DFT results

SevenNet-0 (machine-learned potential) predicts that BaCuZnGa in R3m, rhombohedral has a lowest ω_opt(Γ) (< 0 if imaginary) of 56.60 cm-1.

HSE06 predicts that AgPt in P4/nmm, tetragonal (fixed RuPt cell) has a lowest ω_opt(Γ) (< 0 if imaginary) of 106.8 cm-1.

PBEsol predicts that barium platinate in Cmcm, orthorhombic has a lowest ω_opt(Γ) (< 0 if imaginary) of 81.07 cm-1, a κl,avg (300 K) of 20.09 W m⁻¹ K⁻¹ and an average κL at 300 K (isotopically pure) of 20.35 W m⁻¹ K⁻¹.

rev-vdW-DF2 predicts that LaPt2Ge2 in I4/mmm, tetragonal has a lowest ω_opt(Γ) (< 0 if imaginary) of -60.34 cm-1.

PBEsol predicts that lead telluride in P21/m, monoclinic (pressurized to 1.5 GPa) has a lowest ω_opt(Γ) (< 0 if imaginary) of 23.61 cm-1.

PET-OMat-S+D3(BJ) (machine-learned potential) predicts that LuGaTe3 in Cmc21, orthorhombic has a lowest ω_opt(Γ) (< 0 if imaginary) of 27.95 cm-1.

r²SCAN predicts that In2Al3P5 in I-4m2, tetragonal (pressurized to 3 GPa) has a lowest ω_opt(Γ) (< 0 if imaginary) of 58.80 cm-1.

PET-OMat-S+D3(BJ) (machine-learned potential) predicts that Na2PtI6 in R-3, rhombohedral (-1.5% [11-20] uniaxial strain) has a lowest ω_opt(Γ) (< 0 if imaginary) of 38.03 cm-1.

r²SCAN predicts that IrRhCuGa in F-43m, cubic has a lowest ω_opt(Γ) (< 0 if imaginary) of 150.2 cm-1.

PBEsol gives HZO in I-4m2, tetragonal (-0.75% biaxial strain parallel to (001)) a lowest ω_opt(Γ) (< 0 if imaginary) of 120.6 cm-1, a κl,avg (300 K) of 11.69 W m⁻¹ K⁻¹, a lattice thermal conductivity perpendicular to the c axis at 300 K of 14.66 W m⁻¹ K⁻¹, a c-axis phonon thermal conductivity κph at T = 300 K of 5.739 W m⁻¹ K⁻¹ and an average κL at 300 K (isotopically pure) of 11.76 W m⁻¹ K⁻¹.

r²SCAN predicts that Ba2Cu3S5 in Cmmm, orthorhombic (+3% biaxial strain in (001), no Poisson relaxation) has a lowest ω_opt(Γ) (< 0 if imaginary) of -52.66 cm-1.

SevenNet-l3i5 (machine-learned potential) gives Ta3V2CN4 in P3m1, trigonal a lowest ω_opt(Γ) (< 0 if imaginary) of 27.11 cm-1.